DFT results

r2SCAN run on BN2Na2Rb [I4/mmm] finished: atomic volume = 16 Å³ per atom
MACE-MPA-0 (machine-learned potential) run on PbSe4Sr4Te [I4/m] finished: atomic volume = 32 Å³ per atom